Computed values

| compound | space group | case | theory | remark | result |
|---|---|---|---|---|---|
| ferroelectric orthorhombic HfO2 | - | N_{O} defect, O site with Hf coordination number 3 and average bond distance 2.10 Å, supercell moment 0 μB for charge +1, 1 μB for charge 0 | HISS | a lower electronic state was found; one vibration describes it poorly; such values missed their lab check | Huang Rhys factor (charge +1, from the geometry of charge 0) 38; effective phonon energy (charge +1, along the +1/0 configuration coordinate) 62 meV; Huang Rhys factor (charge 0, from the geometry of charge +1) 120; effective phonon energy (charge 0, along the +1/0 configuration coordinate) 39 meV |
| alpha-quartz SiO2 | - | Zr_{Si}–Zr_{Si} pair, M_tot = 0 μ_B at q = 0, M_tot = 1 μ_B at q = -1, metastable state at q = -1 | DFT-r2SCAN | the same atoms are lower as another defect; the pair isn't bound at some charges; one vibration describes it poorly; from an extrapolated curve; such values missed their lab check | Huang Rhys factor (charge -1, from the geometry of charge 0) 40 |
| α-quartz GeO2 | - | Vac_{O} defect, spin magnetic moments of 0 and 1 μB in charge states +2 and +1, respectively | DD-r²SCAN | one charge is never the lowest (negative U); one vibration describes it poorly; an unsure charge correction; from an extrapolated curve; such values missed their lab check | Huang Rhys factor (charge +1, from the geometry of charge +2) 180 |
| diamond cubic Si | Fd-3m, No. 227 | B_{Si}–C_{i} pair, spin magnetic moments of 0 and 1 μB in charge states +1 and 0, respectively | DD-r²SCAN | one vibration describes it poorly; such values missed their lab check | Huang Rhys factor (charge +1, from the geometry of charge 0) 1.7; effective phonon energy (charge +1, along the +1/0 configuration coordinate) 46 meV; Huang Rhys factor (charge 0, from the geometry of charge +1) 21; effective phonon energy (charge 0, along the +1/0 configuration coordinate) 47 meV |
| α-Al2O3 | - | W_{Al} defect, spin magnetic moments of 1 and 0 μB in charge states -2 and -3, respectively | DFT-HSE06 | one charge is never the lowest (negative U); one vibration describes it poorly; a lower state was found; such values missed their lab check | Huang Rhys factor (charge -2, from the geometry of charge -3) 41; effective phonon energy (charge -2, along the -2/-3 configuration coordinate) 36 meV; Huang Rhys factor (charge -3, from the geometry of charge -2) 35; effective phonon energy (charge -3, along the -2/-3 configuration coordinate) 37 meV; emission width at 0 K (hole capture at charge -3) 0.57 eV |